Calculations on NiSi (No. 15) with LAK (remark: doubtful: it includes the strain energy of another functional's geometry) yield a relative energy E_rel (reference: Pmmn ordering) of 126.7 meV atom⁻¹.

Calculations on MoNbS4 (Pmma) with DFT-r2SCAN (remark: doubtful: it includes the strain energy of another functional's geometry) yield a relative energy E_rel (reference: Pmmn ordering) of 0.630 meV atom⁻¹.